First-principles data

α-Al$_2$O$_3$ (space group R$\bar{3}$c), C-Zr pair ($\mathrm{C_{O}}$–$\mathrm{Zr_{Al}}$), charge 0, spin 1/2, about C1 symmetry, nucleus: Al with 5 O at 1.83 to 2.07 Å and 1 C at 1.94 Å, 1.94 Å from the atom with the most spin by DD-PBE0 on HSE06 geometries (remark: the isotropic part lacks core polarization) -> isotropic ²⁷Al hyperfine coupling a -27.9 MHz, axial ²⁷Al hyperfine coupling b (A∥ = a + 2b) 2.39 MHz
wurtzite AlN, Al-site Fe, charge -1, spin 2, about Cs symmetry, nucleus: Al with 4 N at 1.84 to 1.91 Å, 3.13 Å from the atom with the most spin, mean of 2 alike by HSE06 hybrid DFT (remark: the isotropic part lacks core polarization) -> isotropic ²⁷Al hyperfine coupling a 1.54 MHz, axial ²⁷Al hyperfine coupling b (A∥ = a + 2b) 0.59 MHz